Calculated properties

* La3CuAl3Ge2 (P-62m): r²SCAN atomic volume 22.7 Å^3/atom
* Pd₉CdIn₂ (No. 164): optPBE-vdW atomic volume 16.6 Å^3/atom
* Ca₂PAt (No. 166): r²SCAN atomic volume 30.9 Å^3/atom
* CaZn₂GaAl (No. 44), cell parameters taken from LaZn₂GaAl: HSE12+SOC theoretical electronic band gap 0.00 eV